DFT results

Hf4AsTe5 in C2/m / r²SCAN+rVV10 / DOS(EF) (with SOC): 0.30 per eV per atom
ScHfAg2Sn2 in P3m1 / r2SCAN / DOS(EF) (with SOC): 0.38 per eV per atom
CrPt9In2 in P4/mmm / r2SCAN / DOS(EF) (with SOC): 0.97 per eV per atom
Sc4GeBiTe2 in P2/m / r²SCAN+rVV10 / DOS(EF) (with SOC): 0.33 per eV per atom
Ba3Pt2Sb3 in Cmcm / r²SCAN+rVV10 / DOS(EF) (with SOC): 0.41 per eV per atom
ThOsSi3 in I4mm / r2SCAN / DOS(EF) (with SOC): 0.30 per eV per atom
Ba4Se2IBr in P2/m / r²SCAN+rVV10 / DOS(EF) (with SOC): 0.46 per eV per atom
Co2RuIr2 in C2/m / r2SCAN / DOS(EF) (with SOC): 0.97 per eV per atom / cohesive energy Ec including the spin-orbit interaction: 5.55 eV per atom
Y2IrAgAl4 in Amm2 / r2SCAN / DOS(EF) (with SOC): 0.36 per eV per atom
SrSb2 in Cmm2 / r²SCAN+rVV10 / DOS(EF) (with SOC): 0.21 per eV per atom
Sc3IrGa5 in P-62m / r2SCAN / DOS(EF) (with SOC): 0.29 per eV per atom
Ni3VTe4 in P-43m / r2SCAN / DOS(EF) (with SOC): 0.53 per eV per atom
La8PtSe4S3 in R-3m / r²SCAN+rVV10 / DOS(EF) (with SOC): 0.46 per eV per atom
FrHgBr2Cl in P4/mmm / r²SCAN+rVV10 / DOS(EF) (with SOC): 0.09 per eV per atom
Ba3Sr3Au4 in Amm2 / r2SCAN / DOS(EF) (with SOC): 0.74 per eV per atom
Sr2LaSnSe5 in Cmc21 / r²SCAN+rVV10 / DOS(EF) (with SOC): 0.22 per eV per atom